First-principles data

Formula  Space group  Theory  Absolute value of the nuclear quadrupole coupling constant of sulfur [MHz]  Frequency of the uppermost S NQR line [MHz]
Cu3AsS4  I-42m, no. 121  DFT (r2SCAN)  31.4  15.7